Computed values

4H-SiC(0001), with one OH on each top Si atom, reaction Mo(CO)6 → Mo(CO)5* + CO, 0.98 nm² cell by HSE06-D3(BJ)//r2SCAN+rVV10 (remark: not checked against measurements; on the hexagonally stacked one of this polytype's two terraces) -> reaction energy (from the separated reactants to the adsorbed products) 0.44 eV, reaction energy (from the separated reactants to the separated products) 0.60 eV, desorption energy of the gaseous product 0.16 eV
surface reaction C5H5* → cyclo[CCHCHCHCH]* + H* over Rh(111) by optB88-vdW//rev-vdW-DF2 (remark: not checked against measurements) -> reaction energy (each species adsorbed separately) 0.74 eV
CH3NH_ad → CH3N_ad + H_ad on RhSi(011) (MnP-type, Si-terminated, axes b < a < c) by r2SCAN+rVV10//rev-vdW-DF2 (remark: not checked against measurements) -> reaction energy (each species adsorbed separately) 1.19 eV
hydroxylated ZrO2(-111) in the monoclinic phase, with 4.5 bridging OH/nm², reaction C3H9OSi* + H2 → C3H10OSi + H* at a full inhibitor layer of (dimethylamino)trimethylsilane (bound by SiMe3(NMe2) + H* → SiC3H9* + C2H7N; 3.0 per nm²), 1.33 nm² of surface per supercell by ωB97M-V//r2SCAN+rVV10 (remark: r2SCAN+rVV10 missed its lab check on layers' densities and losses) -> reaction energy (from the separated reactants to the adsorbed products) 0.98 eV, reaction energy (from the separated reactants to the separated products) 2.12 eV, desorption energy of the gaseous product 1.13 eV